DFT results

compound	system	theory	remark	result
unsupported (110) nanosheet comprising 8 cationic layers of orthorhombic Pca21-ZrO2	polar axis c, with 1 NH3 taken up on each face per 37 Å² cell	LDA on r2SCAN+rVV10 geometries	not checked against measurements	specific surface energy (mean of both faces, relative to the crystal and free NH3 at 0 K) 1.03 J m⁻²; E_rel w.r.t. monoclinic P21/c bulk and NH3(g) at 0 K 338.5 meV per cation; E_rel of the parent crystal (reference: bulk monoclinic P21/c) 40.1 meV per cation; total-energy change on adsorption per NH3 added to the pristine slab (negative if stabilizing) -1.608 eV
vacuum-separated Hf0.5Zr0.5O2 (100) slab containing 6 cation layers and constructed from the monoclinic structure (space group P21/c)	Hf and Zr in alternate planes, with 1 H2O taken up on each face per 27 Å² cell	r2SCAN+rVV10	this method missed its lab check	specific surface energy (mean of both faces, relative to the crystal and free H2O at 0 K) 0.91 J m⁻²; total-energy change on adsorption per H2O added to the pristine slab (negative if stabilizing) -1.978 eV
a free-standing (100) film of 6 cation layers cut from non-polar orthorhombic (Pbcn) HfO2	indexed on a 4.9 × 5.7 × 5.2 Å cell, in-plane lattice relaxed, with areas as cut, bare	r2SCAN on r2SCAN+rVV10 geometries	not checked against measurements	specific surface energy (mean of both faces) 2.03 J m⁻²; ΔE vs. bulk monoclinic (P21/c) 719.2 meV per cation; E_rel of the parent crystal (reference: bulk monoclinic P21/c) 92.7 meV per cation; magnitude of the vacuum-level offset between the two faces 0.00 eV
free-standing (101)-oriented anatase TiO2 film (I41/amd, 4 cation layers thick)	2×1 cell, with 2 × (O replaced by 2 F) on each face per 39 Å² cell	r2SCAN+rVV10	not checked against measurements	specific surface energy (mean of both faces, relative to the crystal and free HF and H2O at 0 K) -0.47 J m⁻²; reaction energy relative to the bare film per O replaced by 2 F, consuming HF and releasing H2O (negative if favorable) -1.582 eV; magnitude of the vacuum-level offset between the two faces 0.00 eV; change in ionization potential relative to the bare film (from the bulk VBM, averaged over both surfaces) 1.80 eV